DFT results

Sb2SeTe2 (R3m) was studied in r²SCAN+D3(BJ), where its directionally averaged hole effective mass (harmonic mean) equals 0.226 m₀.

Within r2SCAN, ordered Sn$_{0.75}$Si$_{0.25}$C (P-43m) is found to have a directionally averaged hole effective mass (harmonic mean) of 0.503 m₀, a max. Γ phonon freq. (computed cell) of 698.5 1/cm and a ΔE$_{mix}$ vs. F-43m SnC and F-43m SiC of 72.03 meV atom⁻¹.

Within PBEsol, ordered TiPtGe$_{0.5}$Si$_{0.5}$ (R3m) is found to have a directionally averaged hole effective mass (harmonic mean) of 0.703 m₀, a Hill shear modulus of 69.24 GPa, an E$_{VRH}$ of 183.4 GPa, a stiffness matrix element C11 of 280.4 GPa and a stiffness matrix element C12 of 128.5 GPa.

Within PBEsol, ordered Mg$_{0.75}$Zn$_{0.125}$Cd$_{0.125}$O (Cm) is found to have a directionally averaged hole effective mass (harmonic mean) of 1.136 m₀ and a ΔE$_{mix}$ vs. Pm Mg$_3$ZnO$_4$ and Pm Mg$_3$CdO$_4$ of 4.046 meV atom⁻¹.

Hf2ZrTiCl16 (P1) was studied in PBE+D3(BJ) (remark: doubtful), where its directionally averaged hole effective mass (harmonic mean) equals 2.002 m₀.

Sn2GeN4 (P21/m) was studied in PBE (remark: doubtful), where its directionally averaged hole effective mass (harmonic mean) equals 5.310 m₀.

ordered Ba$_{0.5}$Sr$_{0.5}$Zr$_{0.5}$Ti$_{0.5}$O$_3$ (F-43m) was studied in r2SCAN, where its directionally averaged hole effective mass (harmonic mean) equals 1.243 m₀, its Hill shear modulus equals 104.7 GPa, its E$_{VRH}$ equals 261.9 GPa, its max. Γ phonon freq. (computed cell) equals 814.3 1/cm, its Poisson's ratio (Hill) equals 0.250 and its longitudinal sound velocity v$_l$ (polycrystalline) equals 7.426 km/s.

Within PBE, Li$_4$H$_3$O$_3$Cl (P2$_1$/m) (remark: doubtful) is found to have a directionally averaged hole effective mass (harmonic mean) of 4.302 m₀.

InGaAlAs3 (Imm2) was studied in PBE, where its directionally averaged hole effective mass (harmonic mean) equals 0.063 m₀.

Within PBEsol, Mg2Ge3O8 (C2/m) is found to have a directionally averaged hole effective mass (harmonic mean) of 2.697 m₀.

Within PBE+D3, K4I3Cl (Im-3m) is found to have a directionally averaged hole effective mass (harmonic mean) of 0.755 m₀.

Within PBEsol, MgCdSn2Si4O12 (C2) (remark: doubtful) is found to have a directionally averaged hole effective mass (harmonic mean) of 1.397 m₀.

ordered In$_{0.6}$Ga$_{0.2}$Al$_{0.2}$P$_{0.4}$As$_{0.6}$ (Cm) was studied in LDA, where its directionally averaged hole effective mass (harmonic mean) equals 0.339 m₀.

ordered Ca$_3$Si$_{0.25}$Ge$_{0.75}$O (Pmm2) was studied in rSCAN, where its directionally averaged hole effective mass (harmonic mean) equals 0.091 m₀.

Within PBE+D3(BJ), a sheet of PtS2 (P-3m1) (1 layer) (remark: doubtful) is found to have a directionally averaged hole effective mass (harmonic mean) of 1.509 m₀.

Within rev-vdW-DF2, ordered HfSe$_{1.5}$S$_{0.5}$ (P-3m1) is found to have a directionally averaged hole effective mass (harmonic mean) of 0.267 m₀.